Ba3CaTe2Se2 (Ima2) | DFT (LDA) (remark: doubtful: it includes the strain energy of another functional's geometry) | E − E(Cmmm ordering): -40.18 meV per atom
Mo₄W₄Nb₃Ta₃ (#38), Amm2 configuration, 33% heteroatomic pairs | PET-OMat-S (machine-learned potential) | E − E(Cmmm ordering): -1.724 meV per atom
Sr2Ni4Mg3Zn3 (P6/mmm) | LAK (remark: doubtful: it includes the strain energy of another functional's geometry) | E − E(Cmmm ordering): 7.423 meV per atom
PbNa₂I₄ (#10) | SCAN+rVV10 (remark: doubtful: it includes the strain energy of another functional's geometry) | E − E(Cmmm ordering): 38.30 meV per atom
Bi₂TaYO₈ (#71) | OFR2 (remark: doubtful: it includes the strain energy of another functional's geometry) | E − E(Cmmm ordering): -4.664 meV per atom
RhIrV₃ (#107) | PET-OMat-S (machine-learned potential) | E − E(Cmmm ordering): 3.742 meV per atom
Bi₂SnCaO₈ (#71) | mBEEF (remark: doubtful: it includes the strain energy of another functional's geometry) | E − E(Cmmm ordering): 52.85 meV per atom
Ca₂SiTe₄ (#74), Imma configuration, 46% heteroatomic pairs | DFT (LDA) (remark: doubtful: it includes the strain energy of another functional's geometry) | E − E(Cmmm ordering): 120.0 meV per atom
ordered Mg₀.₂₅Cd₀.₇₅O (#65), Immm ordering | DFT-HSE06 | E − E(Cmmm ordering): 0.000 meV per atom
CsRbF4 (I41/amd) | MS-B86bl (remark: doubtful: it includes the strain energy of another functional's geometry) | E − E(Cmmm ordering): -13.30 meV per atom
WAlO4 (P-421m) | RPA@r2SCAN | E − E(Cmmm ordering): 87.67 meV per atom
ordered GaSb₀.₅As₀.₅ (#44) | MACE-MPA-0 (machine-learned potential) (remark: doubtful: a label or description may not fit the structure that was computed) | E − E(Cmmm ordering): 19.04 meV per atom
PbSnRh₆ (#8) | DFT-HSE06 (remark: doubtful: it includes the strain energy of another functional's geometry) | E − E(Cmmm ordering): -2.357 meV per atom
CuCoCa₂O₄ (#71), Immm configuration, 50% heteroatomic pairs | BEEF-vdW (remark: doubtful: it includes the strain energy of another functional's geometry) | E − E(Cmmm ordering): -22.83 meV per atom
MgLi₂I₄ (#2) | DFT-HSE06 | E − E(Cmmm ordering): 29.98 meV per atom
Y₄BSeS₂ (#74), Imma configuration, 46% heteroatomic pairs | DFT-HSE06 (remark: doubtful: it includes the strain energy of another functional's geometry) | E − E(Cmmm ordering): 45.70 meV per atom